Relaxed structures from a DFT study of In on Al's site near the interface of amorphous Al2O3 on bixbyite In2O3(001)

They can include metastable forms and reference structures, such as a clean host or a free molecule. Learned potentials proposed many of the starting structures, and made any amorphous part.

A periodic cell (Al43In49O138), relaxed in r2SCAN:
230
Lattice="10.1571 0 0 0 10.1571 0 0 0 26.5713" pbc="T T T"
O 6.485 4.04 0.129
O 1.956 4.53 0.253
O 3.876 9.49 0.341
In 2.676 7.782 0.942
In 7.871 2.706 1.118
In 0.082 4.973 1.071
In 7.596 7.766 1.136
In 0.21 9.845 1.059
In 5.286 0.586 1.245
In 2.703 2.803 1.223
In 5.341 5.444 1.252
O 9.31 1.25 2.09
O 1.196 6.447 2.133
O 6.302 9.106 2.131
O 4.196 4.044 2.228
O 4 6.802 2.329
O 1.715 9.177 2.407
O 3.654 1.348 2.541
O 8.738 4.145 2.479
O 6.789 6.347 2.521
O 9.07 8.668 2.464
O 6.499 1.748 2.626
O 1.366 3.641 2.673
In 7.82 0.126 3.32
In 2.65 5.251 3.31
In 0.473 7.765 3.645
In 9.974 2.678 3.676
In 5.514 7.764 3.664
In 4.907 2.682 3.761
In 2.658 0.157 3.985
In 7.783 5.226 4.055
O 1.341 1.702 4.83
O 6.436 3.679 4.824
O 9.1 6.809 4.798
O 3.996 8.723 4.755
O 8.739 1.268 4.864
O 3.646 4.138 4.905
O 1.722 6.355 4.877
O 6.787 9.19 4.852
O 6.309 6.437 5.234
O 1.244 9.108 5.206
O 4.089 1.332 5.276
O 9.199 4.028 5.255
In 0.146 0.489 6.22
In 2.675 2.699 6.224
In 7.771 2.689 6.225
In 5.212 4.896 6.237
In 0.15 5.578 6.218
In 2.663 7.772 6.214
In 7.748 7.774 6.206
In 5.22 9.96 6.205
O 6.334 1.352 7.17
O 1.253 4.035 7.206
O 4.088 6.432 7.197
O 9.18 9.108 7.18
O 8.72 6.349 7.549
O 3.633 9.197 7.544
O 1.71 1.267 7.585
O 9.108 1.715 7.639
O 6.789 4.116 7.552
O 1.328 6.807 7.645
O 6.404 8.742 7.621
O 4.014 3.655 7.669
In 7.751 0.149 8.4
In 2.668 5.229 8.428
In 4.856 7.786 8.749
In 0.494 2.676 8.77
In 5.561 2.687 8.763
In 9.937 7.764 8.762
In 2.665 0.146 9.112
In 7.755 5.236 9.088
O 6.403 6.817 9.836
O 6.78 1.26 9.924
O 4.008 1.714 9.917
O 9.104 3.642 9.862
O 1.32 8.728 9.892
O 8.713 9.19 9.948
O 1.707 4.102 9.981
O 3.618 6.367 9.959
O 6.355 4.049 10.292
O 9.178 6.412 10.329
O 4.083 9.137 10.322
O 1.239 1.327 10.376
In 5.196 0.526 11.324
In 2.681 2.654 11.339
In 7.771 2.682 11.26
In 0.127 4.854 11.29
In 5.215 5.58 11.257
In 2.676 7.801 11.3
In 7.719 7.782 11.287
In 0.111 9.928 11.331
O 4.117 4.015 12.168
O 6.281 9.129 12.243
O 9.136 1.297 12.336
O 1.229 6.386 12.326
O 6.399 1.83 12.61
O 8.766 4.085 12.639
O 6.761 6.339 12.575
O 1.343 3.605 12.749
O 4.01 6.867 12.695
O 9.106 8.667 12.695
O 1.684 9.138 12.682
O 3.634 1.289 12.847
In 2.716 5.245 13.366
In 7.617 0.12 13.504
In 10.032 2.56 13.84
In 0.414 7.649 13.845
In 4.905 2.712 13.908
In 5.514 7.732 13.926
In 7.722 5.216 14.064
In 2.609 0.014 14.269
O 3.849 4.349 14.807
O 7.108 8.771 14.831
O 6.545 3.633 15.049
O 9.002 6.641 15.03
O 4.25 9.1 14.993
O 1.131 1.327 15.051
O 8.753 0.981 15.158
O 6.058 1.217 15.159
O 6.12 6.198 15.285
O 1.951 6.277 15.252
O 8.967 3.554 15.373
O 1.13 8.856 15.463
Al 7.515 2.196 15.718
Al 4.913 0.221 16.045
Al 8.059 7.955 15.997
Al 10.156 0.139 16.086
O 3.483 1.284 16.183
O 1.619 3.792 16.242
Al 5.994 4.796 16.288
Al 3.008 4.928 16.274
In 9.995 4.905 16.525
Al 1.962 2.078 16.673
Al 1.671 7.397 16.701
O 9.138 9.062 16.93
O 4.602 4.149 17.136
O 0.108 6.736 17.347
O 7.501 4.897 17.394
O 7.086 7.591 17.404
O 0.68 1.08 17.502
O 7.335 2.106 17.508
O 2.82 6.154 17.609
O 5.603 9.916 17.572
O 1.505 8.628 18.053
O 2.44 2.837 18.429
Al 9.879 8.199 18.415
Al 7.997 3.454 18.479
O 9.718 3.945 18.477
Al 7.602 6.322 18.477
Al 4.164 3.236 18.564
Al 5.876 8.327 18.586
Al 6.545 0.859 18.666
O 4.159 8.005 18.972
Al 0.806 0.725 19.25
O 5.03 1.856 19.371
Al 1.089 3.608 19.375
Al 3.35 6.245 19.381
O 6.205 6.632 19.441
Al 2.641 8.758 19.377
O 8.888 7.007 19.516
O 6.832 9.467 19.599
O 9.755 9.591 19.63
O 6.886 3.969 19.719
O 4.272 4.603 19.663
O 2.512 0.316 19.768
O 7.746 1.533 19.992
O 0.366 2.176 20.201
O 1.889 4.896 20.284
O 2.108 7.351 20.29
Al 5.925 5.355 20.627
Al 8.241 9.871 20.664
Al 3.959 1.05 20.772
Al 6.483 2.608 20.903
O 4.284 6.288 21.239
Al 8.561 6.817 21.294
Al 3.679 4.28 21.431
Al 9.273 2.298 21.542
O 3.115 2.505 21.52
Al 1.657 6.199 21.639
O 5.562 1.246 21.725
O 5.439 3.97 21.8
O 7.298 5.709 21.766
O 7.889 8.411 21.815
O 3.754 9.514 21.776
O 9.145 0.576 22.025
O 10.053 6.146 22.021
O 7.765 2.989 22.083
Al 3.994 7.743 22.213
O 0.153 3.415 22.498
O 2.498 4.703 22.727
Al 1.829 2.874 22.812
O 1.487 0.99 22.936
O 2.393 7.384 22.861
Al 6.942 4.259 23.085
Al 2.933 0.021 23.194
Al 10.152 0.104 23.394
Al 9.961 4.973 23.407
Al 6.942 8.317 23.355
Al 5.739 1.209 23.474
O 5.221 7.757 23.509
O 0.108 8.6 23.953
O 6.898 10.042 23.991
O 4.112 0.948 24.111
O 6.178 2.747 24.165
O 8.437 4.685 24.175
O 6.125 5.402 24.183
O 7.951 7.389 24.439
Al 1.756 7.731 24.54
O 1.657 3.162 24.597
O 0.85 5.901 24.571
O 2.501 9.376 24.652
O 9.492 1.076 24.784
Al 4.836 6.38 24.896
Al 2.331 4.885 25.133
O 4.114 4.606 25.319
Al 7.495 5.808 25.266
Al 7.928 0.372 25.38
O 3.139 6.835 25.444
Al 9.453 7.788 25.391
Al 0.471 2.268 25.574
Al 5.279 3.292 25.573
Al 3.237 0.494 25.743
O 6.026 6.754 26.296
O 0.881 8.096 26.322
O 8.613 9.163 26.307
O 4.229 2.025 26.428
O 1.598 1.188 26.526
O 6.946 1.187 26.525
O 8.795 6.355 26.545
O 9.59 3.238 26.56

A periodic cell (Al43In49O138, charge -1, net moment 1 μB), relaxed in r2SCAN:
230
Lattice="10.1571 0 0 0 10.1571 0 0 0 26.5713" pbc="T T T"
O 6.492 4.051 0.108
O 1.954 4.521 0.245
O 3.88 9.486 0.327
In 2.675 7.782 0.946
In 7.872 2.708 1.116
In 0.086 4.969 1.08
In 7.603 7.766 1.14
In 0.211 9.846 1.062
In 5.286 0.583 1.244
In 2.705 2.801 1.228
In 5.35 5.445 1.259
O 9.31 1.253 2.079
O 1.201 6.45 2.126
O 6.305 9.106 2.124
O 4.201 4.04 2.219
O 4.005 6.801 2.321
O 1.72 9.177 2.396
O 3.657 1.345 2.533
O 8.737 4.145 2.471
O 6.797 6.348 2.517
O 9.075 8.669 2.456
O 6.501 1.751 2.614
O 1.364 3.647 2.665
In 7.822 0.128 3.322
In 2.656 5.253 3.314
In 0.475 7.765 3.647
In 9.976 2.678 3.679
In 5.515 7.766 3.668
In 4.912 2.681 3.763
In 2.661 0.157 3.986
In 7.786 5.226 4.059
O 1.345 1.703 4.824
O 6.44 3.679 4.821
O 9.101 6.81 4.795
O 3.994 8.724 4.752
O 6.787 9.191 4.848
O 8.742 1.268 4.861
O 3.65 4.138 4.9
O 1.722 6.355 4.875
O 9.204 4.027 5.25
O 6.311 6.438 5.229
O 1.244 9.108 5.2
O 4.093 1.334 5.27
In 0.149 0.488 6.221
In 2.677 2.7 6.225
In 7.773 2.69 6.227
In 5.214 4.899 6.239
In 0.152 5.577 6.22
In 2.665 7.774 6.216
In 7.751 7.774 6.207
In 5.221 9.963 6.207
O 6.334 1.354 7.174
O 1.254 4.035 7.209
O 4.091 6.434 7.199
O 9.184 9.108 7.184
O 8.723 6.348 7.549
O 3.636 9.2 7.545
O 1.712 1.268 7.585
O 9.108 1.716 7.64
O 6.79 4.117 7.554
O 1.333 6.808 7.648
O 6.407 8.743 7.622
O 4.014 3.656 7.67
In 7.753 0.15 8.401
In 2.67 5.229 8.431
In 4.859 7.788 8.748
In 0.494 2.677 8.77
In 5.561 2.687 8.763
In 9.941 7.764 8.762
In 2.667 0.148 9.111
In 7.757 5.236 9.087
O 6.404 6.817 9.84
O 6.781 1.259 9.931
O 4.009 1.717 9.926
O 9.106 3.643 9.87
O 1.321 8.73 9.9
O 1.71 4.104 9.991
O 3.62 6.366 9.967
O 8.713 9.193 9.955
O 6.357 4.048 10.3
O 9.178 6.416 10.336
O 4.085 9.137 10.327
O 1.24 1.33 10.381
In 5.199 0.526 11.322
In 2.682 2.656 11.341
In 7.774 2.68 11.26
In 0.129 4.857 11.291
In 5.215 5.58 11.254
In 2.677 7.801 11.299
In 7.718 7.785 11.284
In 0.111 9.931 11.328
O 4.123 4.014 12.18
O 9.14 1.297 12.345
O 1.229 6.386 12.337
O 6.278 9.128 12.253
O 6.407 1.827 12.62
O 6.757 6.345 12.58
O 8.772 4.085 12.652
O 4.006 6.87 12.706
O 9.1 8.671 12.705
O 1.679 9.137 12.69
O 1.351 3.607 12.764
O 3.637 1.291 12.86
In 2.72 5.245 13.367
In 7.622 0.118 13.501
In 10.035 2.561 13.841
In 0.411 7.653 13.842
In 4.911 2.719 13.902
In 5.511 7.74 13.924
In 7.72 5.223 14.06
In 2.609 0.015 14.265
O 3.861 4.365 14.817
O 7.103 8.778 14.838
O 9 6.638 15.047
O 4.245 9.102 15.009
O 1.133 1.324 15.061
O 6.552 3.638 15.051
O 8.751 0.973 15.167
O 6.053 1.227 15.175
O 6.12 6.209 15.292
O 1.942 6.269 15.266
O 8.973 3.538 15.392
O 1.128 8.852 15.472
Al 7.519 2.195 15.721
Al 8.052 7.957 15.998
Al 10.154 0.136 16.088
Al 4.908 0.227 16.053
O 3.483 1.287 16.212
O 1.623 3.792 16.252
Al 5.984 4.799 16.28
Al 3.007 4.932 16.277
In 10.001 4.917 16.509
Al 1.958 2.076 16.676
Al 1.669 7.401 16.703
O 9.137 9.058 16.937
O 4.603 4.149 17.143
O 7.491 4.903 17.393
O 0.115 6.733 17.363
O 7.083 7.597 17.409
O 0.673 1.08 17.507
O 7.338 2.105 17.515
O 2.826 6.16 17.613
O 5.603 9.917 17.578
O 1.504 8.632 18.059
O 2.436 2.833 18.436
Al 9.879 8.198 18.418
Al 7.994 3.467 18.464
O 9.714 3.952 18.471
Al 7.598 6.325 18.476
Al 4.16 3.23 18.562
Al 5.872 8.328 18.587
Al 6.548 0.857 18.669
O 4.157 8.008 18.981
Al 0.804 0.725 19.251
O 5.03 1.854 19.373
Al 1.081 3.611 19.368
Al 3.343 6.241 19.385
O 6.2 6.627 19.438
Al 2.639 8.759 19.383
O 8.882 7.008 19.519
O 6.83 9.462 19.602
O 9.754 9.589 19.635
O 6.887 3.962 19.716
O 4.268 4.597 19.664
O 2.509 0.318 19.771
O 7.744 1.521 20.003
O 0.36 2.178 20.196
O 1.881 4.903 20.269
O 2.105 7.352 20.294
Al 5.924 5.348 20.622
Al 8.238 9.868 20.668
Al 3.958 1.048 20.772
Al 6.481 2.603 20.901
O 4.282 6.284 21.236
Al 8.557 6.814 21.295
Al 3.68 4.276 21.428
Al 9.266 2.293 21.536
O 3.114 2.504 21.517
Al 1.654 6.194 21.64
O 5.559 1.242 21.725
O 5.438 3.966 21.796
O 7.297 5.703 21.758
O 7.886 8.408 21.816
O 3.752 9.511 21.77
O 9.145 0.573 22.026
O 10.049 6.141 22.018
O 7.762 2.985 22.082
Al 3.99 7.74 22.211
O 0.147 3.413 22.489
O 2.491 4.702 22.708
Al 1.823 2.873 22.805
O 1.486 0.988 22.926
O 2.39 7.383 22.858
Al 6.94 4.255 23.084
Al 2.931 0.018 23.19
Al 10.153 0.103 23.394
Al 9.957 4.967 23.407
Al 6.939 8.315 23.357
Al 5.738 1.206 23.474
O 5.219 7.759 23.502
O 0.103 8.597 23.944
O 6.899 10.041 23.986
O 4.11 0.945 24.104
O 6.174 2.748 24.157
O 8.432 4.681 24.171
O 6.123 5.405 24.17
O 7.95 7.382 24.433
Al 1.753 7.729 24.542
O 1.654 3.163 24.584
O 0.85 5.894 24.561
O 2.498 9.375 24.646
O 9.494 1.078 24.778
Al 4.832 6.372 24.894
Al 2.329 4.885 25.132
O 4.11 4.598 25.295
Al 7.487 5.8 25.271
Al 7.931 0.373 25.378
O 3.135 6.826 25.433
Al 9.448 7.785 25.388
Al 0.474 2.271 25.573
Al 5.277 3.29 25.57
Al 3.236 0.495 25.74
O 6.021 6.749 26.286
O 0.882 8.088 26.307
O 8.612 9.163 26.298
O 4.23 2.025 26.419
O 1.602 1.189 26.514
O 6.942 1.196 26.51
O 9.588 3.242 26.549
O 8.794 6.354 26.538

A periodic cell (Al43In49O138), relaxed in r2SCAN:
230
Lattice="10.1571 0 0 0 10.1571 0 0 0 26.5713" pbc="T T T"
O 9.584 3.183 0.001
O 6.567 4.011 0.138
O 1.959 4.54 0.201
O 3.869 9.418 0.328
In 2.649 7.72 0.915
In 0.09 4.944 1.021
In 7.88 2.667 1.148
In 7.587 7.713 1.136
In 0.206 9.794 1.069
In 2.711 2.802 1.174
In 5.291 5.388 1.17
In 5.266 0.533 1.252
O 9.308 1.207 2.102
O 1.18 6.408 2.128
O 6.3 9.066 2.13
O 4.197 4.002 2.228
O 3.983 6.758 2.295
O 1.713 9.124 2.409
O 3.644 1.317 2.528
O 8.762 4.122 2.481
O 6.752 6.289 2.496
O 9.061 8.622 2.464
O 6.494 1.704 2.634
O 1.378 3.604 2.644
In 7.818 0.089 3.319
In 2.646 5.216 3.291
In 0.474 7.729 3.64
In 5.5 7.715 3.637
In 4.903 2.651 3.749
In 9.985 2.657 3.663
In 2.655 0.129 3.967
In 7.778 5.2 4.031
O 3.998 8.691 4.741
O 1.345 1.683 4.825
O 6.434 3.654 4.818
O 9.098 6.78 4.794
O 6.783 9.156 4.844
O 8.742 1.243 4.862
O 3.644 4.117 4.901
O 1.726 6.325 4.873
O 6.309 6.413 5.223
O 1.246 9.085 5.203
O 4.086 1.305 5.268
O 9.204 4.006 5.252
In 0.151 0.473 6.207
In 2.68 2.682 6.213
In 7.776 2.671 6.21
In 5.214 4.874 6.222
In 0.152 5.557 6.21
In 2.668 7.752 6.201
In 7.748 7.75 6.191
In 5.225 9.936 6.185
O 6.336 1.335 7.155
O 1.262 4.024 7.212
O 4.096 6.414 7.196
O 9.184 9.092 7.169
O 8.728 6.34 7.545
O 3.639 9.18 7.535
O 1.715 1.257 7.58
O 9.116 1.704 7.635
O 6.797 4.103 7.55
O 1.337 6.792 7.643
O 6.411 8.725 7.614
O 4.018 3.64 7.665
In 7.76 0.136 8.377
In 2.68 5.219 8.424
In 5.575 2.682 8.745
In 4.864 7.768 8.735
In 9.948 7.762 8.747
In 0.501 2.67 8.759
In 2.678 0.144 9.096
In 7.759 5.235 9.08
O 6.414 6.813 9.836
O 6.804 1.265 9.896
O 4.021 1.722 9.921
O 9.123 3.656 9.851
O 1.331 8.731 9.885
O 8.728 9.194 9.941
O 1.722 4.104 9.995
O 3.631 6.351 9.972
O 6.356 4.046 10.302
O 9.194 6.418 10.32
O 4.093 9.129 10.303
O 1.257 1.335 10.37
In 7.806 2.692 11.237
In 5.227 0.504 11.267
In 2.686 2.667 11.34
In 0.146 4.874 11.29
In 5.24 5.59 11.272
In 2.681 7.806 11.293
In 7.742 7.781 11.279
In 0.127 9.938 11.318
O 4.132 4.028 12.247
O 6.302 9.131 12.223
O 9.178 1.327 12.33
O 1.233 6.412 12.337
O 6.437 1.791 12.551
O 8.79 4.11 12.632
O 6.791 6.35 12.578
O 4.021 6.883 12.695
O 9.117 8.691 12.691
O 1.694 9.155 12.679
O 3.629 1.29 12.822
O 1.392 3.643 12.789
In 2.72 5.296 13.403
In 7.663 0.144 13.477
In 4.95 2.665 13.79
In 10.035 2.613 13.852
In 0.42 7.681 13.861
In 5.518 7.799 13.899
In 7.781 5.265 14.099
In 2.574 0.06 14.276
O 7.094 8.842 14.816
O 6.512 3.679 14.92
O 3.943 4.541 14.908
O 4.248 9.178 14.975
O 6.04 1.308 15.136
O 1.115 1.384 15.074
O 9.009 6.721 15.051
O 8.735 1.037 15.159
O 1.957 6.336 15.258
O 6.136 6.271 15.257
O 8.943 3.618 15.355
O 1.127 8.915 15.462
Al 7.511 2.287 15.716
Al 5.502 4.786 15.846
Al 4.889 0.322 16.012
Al 8.029 8.002 15.973
Al 10.135 0.192 16.102
O 3.45 1.353 16.199
O 1.584 3.861 16.273
Al 2.915 5.026 16.348
Al 1.933 2.144 16.728
In 9.888 4.92 16.684
Al 1.699 7.479 16.71
O 9.119 9.084 16.916
O 4.561 4.169 17.183
O 7.756 4.946 17.413
O 0.2 6.759 17.404
O 7.028 7.656 17.365
O 0.638 1.136 17.526
O 7.37 2.182 17.503
O 5.659 10.051 17.497
O 2.994 6.329 17.58
O 1.465 8.736 18.029
Al 7.44 6.328 18.409
Al 9.831 8.217 18.396
O 2.412 2.885 18.489
Al 8.031 3.52 18.511
Al 5.884 8.508 18.453
Al 6.566 0.951 18.649
Al 4.145 3.275 18.616
O 9.786 3.928 18.629
O 4.21 8.264 18.932
O 5.904 6.503 19.222
Al 0.775 0.727 19.271
Al 3.836 6.458 19.294
Al 2.619 8.809 19.325
O 5.014 1.871 19.378
O 8.716 7.053 19.462
O 6.837 9.51 19.548
Al 1.117 3.58 19.56
O 6.829 3.974 19.692
O 4.169 4.623 19.735
O 9.731 9.58 19.651
O 2.482 0.337 19.786
O 7.728 1.549 19.985
O 2.207 7.288 20.102
O 0.367 2.127 20.295
Al 5.88 5.317 20.62
O 1.833 4.741 20.704
Al 8.205 9.92 20.665
Al 3.958 1.044 20.778
Al 6.488 2.612 20.906
O 4.389 6.391 21.214
Al 8.48 6.869 21.247
Al 1.541 6.361 21.433
O 3.104 2.452 21.549
Al 3.614 4.253 21.527
Al 9.329 2.313 21.648
O 5.579 1.233 21.728
O 7.242 5.753 21.698
O 5.432 3.957 21.8
O 7.823 8.451 21.8
O 3.743 9.504 21.775
O 9.989 6.212 21.946
O 9.105 0.583 22.061
O 7.795 3.036 22.059
Al 4.002 7.75 22.239
O 0.226 3.423 22.598
O 2.349 7.324 22.745
Al 1.906 2.818 22.946
O 1.458 0.949 22.954
Al 6.908 4.254 23.076
O 2.842 4.463 23.133
Al 2.915 0.005 23.184
Al 10.129 0.068 23.405
Al 9.943 5.013 23.36
Al 6.915 8.328 23.363
Al 5.713 1.198 23.481
O 5.202 7.775 23.549
O 0.101 8.557 23.931
O 6.872 10.038 24.01
O 4.084 0.929 24.111
O 8.416 4.712 24.121
O 6.167 2.739 24.162
O 6.096 5.4 24.16
O 7.941 7.389 24.419
O 0.875 5.859 24.495
Al 1.741 7.647 24.479
O 2.514 9.294 24.611
O 1.701 3.004 24.718
O 9.471 1.023 24.802
Al 4.851 6.386 24.914
Al 2.429 4.792 25.036
Al 7.486 5.802 25.245
O 3.139 6.775 25.344
Al 7.904 0.341 25.4
Al 9.442 7.772 25.385
Al 0.455 2.181 25.619
Al 5.339 3.229 25.636
O 4.226 4.613 25.605
Al 3.217 0.424 25.739
O 6.056 6.755 26.286
O 0.879 8.045 26.297
O 8.602 9.132 26.318
O 4.235 1.96 26.433
O 6.92 1.173 26.53
O 8.801 6.329 26.514
O 1.581 1.085 26.562

A periodic cell (Al43In49O138, charge -1, net moment 1 μB), relaxed in r2SCAN:
230
Lattice="10.1571 0 0 0 10.1571 0 0 0 26.5713" pbc="T T T"
O 6.575 4.022 0.118
O 1.956 4.53 0.189
O 3.872 9.416 0.316
In 2.647 7.721 0.92
In 0.094 4.939 1.029
In 7.88 2.67 1.146
In 7.592 7.711 1.139
In 0.206 9.796 1.071
In 2.714 2.802 1.177
In 5.299 5.39 1.176
In 5.265 0.531 1.252
O 9.307 1.21 2.09
O 1.184 6.411 2.119
O 6.302 9.066 2.121
O 4.203 3.999 2.218
O 3.987 6.757 2.286
O 1.716 9.125 2.397
O 3.644 1.317 2.518
O 8.761 4.123 2.473
O 6.758 6.289 2.491
O 9.066 8.623 2.455
O 6.495 1.706 2.622
O 1.375 3.61 2.633
In 7.819 0.091 3.321
In 2.651 5.218 3.296
In 0.476 7.728 3.642
In 5.502 7.716 3.641
In 9.987 2.658 3.666
In 4.906 2.65 3.751
In 2.657 0.129 3.968
In 7.781 5.2 4.034
O 3.996 8.693 4.734
O 1.348 1.683 4.816
O 6.438 3.653 4.813
O 9.098 6.781 4.787
O 6.783 9.157 4.838
O 8.745 1.244 4.855
O 3.648 4.117 4.894
O 1.726 6.326 4.868
O 9.207 4.005 5.244
O 6.31 6.412 5.217
O 1.245 9.086 5.194
O 4.089 1.306 5.26
In 0.153 0.471 6.208
In 2.681 2.681 6.214
In 7.778 2.671 6.212
In 5.215 4.876 6.223
In 0.153 5.556 6.212
In 2.669 7.753 6.202
In 7.75 7.75 6.192
In 5.226 9.938 6.187
O 6.336 1.336 7.156
O 1.263 4.022 7.21
O 4.097 6.415 7.194
O 9.187 9.091 7.169
O 6.797 4.104 7.549
O 8.73 6.337 7.542
O 3.641 9.182 7.533
O 1.716 1.256 7.576
O 9.117 1.705 7.631
O 1.34 6.792 7.642
O 6.413 8.724 7.612
O 4.018 3.64 7.662
In 7.762 0.136 8.378
In 2.681 5.219 8.427
In 5.574 2.682 8.746
In 4.867 7.768 8.735
In 9.952 7.761 8.748
In 0.501 2.669 8.759
In 2.679 0.145 9.095
In 7.761 5.234 9.078
O 6.416 6.811 9.838
O 6.806 1.263 9.901
O 4.022 1.723 9.927
O 9.124 3.656 9.855
O 1.333 8.731 9.89
O 8.728 9.195 9.946
O 1.724 4.105 10.002
O 3.634 6.349 9.977
O 6.358 4.042 10.307
O 9.193 6.42 10.325
O 4.095 9.126 10.305
O 1.257 1.336 10.372
In 7.81 2.688 11.236
In 5.231 0.5 11.265
In 2.687 2.666 11.341
In 0.147 4.876 11.289
In 5.241 5.587 11.27
In 2.682 7.805 11.293
In 7.74 7.78 11.276
In 0.128 9.938 11.316
O 6.299 9.128 12.232
O 9.183 1.325 12.341
O 4.138 4.027 12.258
O 1.231 6.411 12.348
O 6.447 1.784 12.56
O 8.794 4.109 12.642
O 6.787 6.353 12.586
O 4.018 6.886 12.706
O 9.112 8.691 12.701
O 1.689 9.153 12.688
O 3.631 1.287 12.833
O 1.398 3.642 12.802
In 2.722 5.296 13.4
In 7.67 0.139 13.475
In 4.959 2.665 13.783
In 10.038 2.614 13.852
In 0.417 7.682 13.861
In 5.515 7.804 13.9
In 7.779 5.268 14.095
In 2.572 0.06 14.272
O 7.089 8.848 14.826
O 6.514 3.685 14.928
O 3.94 4.556 14.918
O 4.241 9.181 14.994
O 1.117 1.385 15.088
O 9.008 6.714 15.074
O 8.733 1.03 15.171
O 6.035 1.317 15.153
O 1.949 6.336 15.276
O 6.138 6.279 15.269
O 8.945 3.608 15.369
O 1.122 8.914 15.472
Al 7.513 2.287 15.718
Al 5.497 4.791 15.844
Al 4.882 0.331 16.02
Al 8.023 8.001 15.978
Al 10.132 0.191 16.106
O 3.45 1.359 16.232
O 1.584 3.865 16.291
Al 2.911 5.036 16.349
Al 1.927 2.144 16.731
In 9.888 4.934 16.673
Al 1.696 7.487 16.714
O 9.117 9.081 16.927
O 4.566 4.172 17.188
O 7.759 4.956 17.418
O 0.209 6.759 17.426
O 7.022 7.663 17.373
O 0.631 1.137 17.534
O 7.374 2.184 17.511
O 5.657 10.057 17.505
O 2.999 6.335 17.589
O 1.465 8.742 18.038
Al 7.436 6.334 18.412
Al 9.831 8.217 18.401
O 2.41 2.881 18.499
Al 8.033 3.532 18.504
Al 5.88 8.516 18.453
Al 4.142 3.271 18.611
O 9.785 3.934 18.63
Al 6.57 0.954 18.652
O 4.212 8.266 18.944
O 5.899 6.497 19.225
Al 0.776 0.724 19.272
Al 3.838 6.457 19.294
Al 2.619 8.808 19.333
O 5.017 1.873 19.384
O 8.71 7.057 19.467
Al 1.112 3.58 19.557
O 6.836 9.509 19.553
O 6.831 3.968 19.693
O 4.169 4.618 19.735
O 9.731 9.577 19.659
O 2.482 0.337 19.791
O 7.73 1.542 19.996
O 2.206 7.287 20.107
O 0.364 2.125 20.294
Al 5.879 5.31 20.618
O 1.83 4.739 20.701
Al 8.203 9.916 20.669
Al 3.958 1.043 20.778
Al 6.485 2.608 20.904
O 4.386 6.385 21.216
Al 8.476 6.867 21.249
Al 1.54 6.357 21.436
O 3.103 2.45 21.546
Al 3.612 4.252 21.522
Al 9.321 2.309 21.642
O 5.576 1.229 21.729
O 7.24 5.748 21.695
O 5.429 3.952 21.798
O 7.82 8.448 21.802
O 3.742 9.499 21.773
O 9.985 6.207 21.944
O 9.103 0.581 22.063
O 7.79 3.032 22.059
Al 3.998 7.745 22.24
O 0.22 3.42 22.59
O 2.345 7.324 22.744
O 1.457 0.945 22.944
Al 1.901 2.817 22.938
Al 6.904 4.25 23.076
O 2.835 4.463 23.123
Al 2.912 0.002 23.181
Al 10.129 0.066 23.405
Al 9.938 5.007 23.359
Al 6.912 8.324 23.366
Al 5.712 1.194 23.481
O 5.2 7.774 23.546
O 0.095 8.555 23.924
O 6.872 10.036 24.007
O 4.082 0.925 24.105
O 8.411 4.706 24.119
O 6.163 2.738 24.156
O 6.095 5.401 24.151
O 7.939 7.38 24.414
O 0.873 5.854 24.486
Al 1.737 7.645 24.482
O 2.51 9.293 24.607
O 1.698 3 24.705
O 9.472 1.024 24.797
Al 4.848 6.375 24.914
Al 2.427 4.79 25.03
Al 7.48 5.792 25.252
O 3.136 6.768 25.333
Al 7.906 0.343 25.399
Al 9.438 7.767 25.382
Al 0.457 2.182 25.618
Al 5.339 3.227 25.634
O 4.223 4.607 25.588
Al 3.216 0.424 25.737
O 6.053 6.752 26.279
O 0.88 8.036 26.282
O 8.601 9.131 26.308
O 4.235 1.959 26.424
O 6.916 1.182 26.517
O 8.8 6.327 26.509
O 1.582 1.083 26.552
O 9.582 3.186 26.561
